Computed values

crystal  symmetry  method  result
CaPaAsO2  I4mm  r²SCAN  theoretical minimum direct energy gap 0.52 eV; theoretical band-gap energy (incl. SOC) 0.25 eV
Y$_{4}$Sb$_{3}$Se  Cmmm  r2SCAN+rVV10  Im ε$_{inter}$ at ħω = 0.5 eV 1.7; Im ε$_{inter}$ at ħω = 0.75 eV 0.63; Im ε$_{inter}$ at ħω = 1 eV 1.5; Im ε$_{inter}$ at ħω = 1.25 eV 4.1; Im ε$_{inter}$ at ħω = 1.5 eV 5.8; Im ε$_{inter}$ at ħω = 2 eV 8.3
LaPd$_{4}$Sb  Cmmm  r²SCAN  avg. Bader vol. (La) 21.5 Å³; avg. Bader vol. (Pd) 18.7 Å³; avg. Bader vol. (Sb) 20.8 Å³
AgGa$_{2}$Al$_{6}$  C2/c  r²SCAN  avg. Bader vol. (Ag) 26.6 Å³; avg. Bader vol. (Ga) 21.8 Å³; avg. Bader vol. (Al) 14.8 Å³
ScNiRh2  P4/mmm  r²SCAN  ρλ along the worst axis 8.17 ×10⁻¹⁶ Ω m²
C$_{2}$H$_{8}$CdCl$_{3}$N  P2$_{1}$/c  r2SCAN+rVV10  energy above hull (E$_{hull}$) 62 meV/atom; energy of cohesion 3.54 eV atom⁻¹; volumetric mass density 2.41 g/cm³
Rh$_{2}$CrGa  P4/mmm  r²SCAN  V$_{zz}$ at the Rh nucleus -0.10 ×10²¹ V/m²; EFG asymmetry parameter η at the Rh site 0.59; V$_{zz}$ at the Cr nucleus -0.22 ×10²¹ V/m²; EFG asymmetry parameter η at the Cr site 0.00; Cr NQCC (absolute value) 0.805 MHz; position of the highest-frequency peak in the chromium NQR spectrum 0.402 MHz
PbHgS$_{2}$  R$\bar{3}$m  r2SCAN+rVV10  effective mass of conduction electrons within the a–b plane 0.48 m₀; electron effective mass along [001] 0.35 m₀
La$_{3}$PdO  Pnma  r²SCAN  reflectance at a wavelength of 450 nm 40 %; reflectance at a wavelength of 550 nm 56 %; reflectance at a wavelength of 633 nm 61 %; reflectance at a wavelength of 650 nm 61 %
Gd(C$_{2}$O$_{4}$)Cl·3H$_{2}$O  P2$_{1}$/c  r2SCAN+rVV10  average Bader charge of Gd 2.30 e; average Bader charge of H 0.62 e; average Bader charge of C 1.76 e; average Bader charge of O -1.26 e; average Bader charge of Cl -0.73 e
AgV$_{2}$(PO$_{4}$)(P$_{2}$O$_{7}$)  C2/c  r2SCAN+U  Ag 4d orbital occupancy per atom 10; VBM-referenced center of mass of the occupied Ag 4d partial DOS -2.04 eV; V 3d orbital occupancy per atom 3.1; VBM-referenced center of mass of the occupied V 3d partial DOS -2.39 eV; P 3p orbital occupancy per atom 1.1; VBM-referenced center of mass of the occupied P 3p partial DOS -7.04 eV
ThH2I2  No. 166  HSE06  theoretical minimum direct energy gap 3.03 eV; theoretical band-gap energy (incl. SOC) 2.59 eV; theoretical SOC-corrected minimum direct gap 2.59 eV
Ag$_{5}$AuSn$_{2}$  Pbam  r²SCAN  unscreened free-carrier plasma energy ħω_p 7.17 eV; lowest principal unscreened plasma frequency 7.01 eV; Q$_{LSP}$ (−ε′/ε″) at 633 nm 1.3; solar-weighted absorptance of an optically thick sample 21 %; luminous transmittance of a 10 nm thick film 32 %; spectral width of the hyperbolic regime 0.00 eV
Nb$_{12}$RhAu$_{3}$  Pmmm  r²SCAN  V$_{zz}$ at the Rh nucleus -0.36 ×10²¹ V/m²; EFG asymmetry parameter η at the Rh site 0.04
La$_{2}$ScHfAs$_{4}$  P2/m  r²SCAN  shear modulus of elasticity 54.6 GPa; E 136 GPa; lateral contraction ratio ν 0.24; volumetric mass density 6.83 g/cm³; hydrostatic bulk modulus 88.7 GPa; universal elastic anisotropy (A$_{U}$) 0.77
HfCuGa$_{2}$  Cmcm  r²SCAN  CIELAB lightness L* 75; a* value 4; b* -2; CIE 1976 a,b chroma 4